Computed values

BeWO4 in I41/amd (temperature: 300, grain: 20) was studied in r²SCAN, where its κ_L along c at 300 K (r2SCAN-BTE) equals 20.08 W/mK. Within r²SCAN+rVV10, CdIn6As4Se4 in F-43m (temperature: 300) is found to have a κ_L along c at 300 K (r2SCAN-BTE) of 5.31 W/mK.